DFT results

Calculations on a gain peak (mostly the bend of OH bonded to Si) in the infrared difference spectrum (after less before, reacting groups only, field normal to the surface, 20 cm-1 line width) of the step O-H* + SiMe3(OEt) → O-SiMe2(OEt)* + CH4 on SiO2 (amorphous, surface OH: 4.1 nm⁻²) (1.5 nm² cell) with r2SCAN+rVV10 (remark: such values missed their lab check in r2SCAN+rVV10; one small patch, and a learned potential made the glass; the product may have lower forms) yield a harmonic vibrational wavenumber ν̃ of 1210 cm^-1.